Computed values

We ran r2SCAN+D3(BJ) on the V_Si× defect in monoclinic K₃SiTe₃ (C2/m) (pure-element reservoirs, 28-atom supercell) (remark: doubtful: it includes the strain energy of another functional's geometry) and found that its ΔEf is 2.88 eV.